DFT results

[HSE06@PBE] ordered WSe₀.₂₅Te₁.₇₅ [#156], (0001) plane strained biaxially by -1%: theoretical min. direct gap = 1.311 eV
[r2SCAN meta-GGA] BiLiS₂ [#166]: theoretical min. direct gap = 1.760 eV